optB86b-vdW on r2SCAN geometries gives Sc on Si's site in ZrSi2 (Cmcm) (the lowest of the inequivalent sites) (remark: not checked against measurements) a Sc impurity formation energy, referenced to bulk Sc and bulk Si of 0.71 eV.
RPBE on rescaled r2SCAN geometries gives P trapped at a vacancy of Al in Ni3Al (Pm-3m) (P next to 12 Ni, including the vacancy's formation, P taken from P2 gas, removed Al referred to the pure element) (remark: not checked against measurements; run without spin, though r2SCAN would give the crystal moments) an energy of solution ΔE_sol (ZPE not included) of -0.06 eV and a solution energy including r2SCAN zero-point energy of -0.06 eV.
PBEsol on rescaled r2SCAN geometries predicts that P bound to the Al vacancy in Ru2Al3 (I4/mmm, no. 139) (lowest-energy Al site, P coordinated by 5 Ru and 5 Al, vacancy formation energy included, P from PH3 releasing H2, Al referenced to the pure element) (remark: not checked against measurements) has an energy of solution ΔE_sol (ZPE not included) of -0.51 eV and a solution energy including r2SCAN zero-point energy of -0.69 eV.
RPBE on r2SCAN geometries gives zinc substituting for zirconium in zirconium diboride (P6/mmm, no. 191) (remark: not checked against measurements; may not be converged with the cell's size) a Zn impurity formation energy, referenced to bulk Zn and bulk Zr of 4.47 eV.
PBEsol on r2SCAN geometries predicts that iridium substituting for nickel in nickel monoaluminide (Pm-3m, no. 221) (remark: not checked against measurements) has an Ir impurity formation energy, referenced to bulk Ir and bulk Ni of -0.31 eV.
RPBE on r2SCAN geometries predicts that Fe on Ta's site in Ta2C (P-3m1) (remark: not checked against measurements) has a Fe impurity formation energy, referenced to bulk Fe and bulk Ta of 2.21 eV.
r2SCAN gives C bound to the Si vacancy in vanadium disilicide (P6222, no. 180) (C coordinated by 5 Si and 5 V, vacancy formation energy included, C referenced to diamond and removed Si to elemental Si) (remark: not checked against measurements) an energy of solution ΔE_sol (ZPE not included) of 3.22 eV.
RPBE on r2SCAN geometries gives potassium substituting for titanium in titanium nitride (Fm-3m, no. 225) (chemical-potential range limited by precipitation of the pure elements or by vacancies forming spontaneously, without other compounds as competing phases) (remark: not checked against measurements) a solution energy of K under Ti-rich conditions, relative to bulk K of 5.86 eV and a solution energy of K under N-rich conditions, relative to bulk K of 4.10 eV.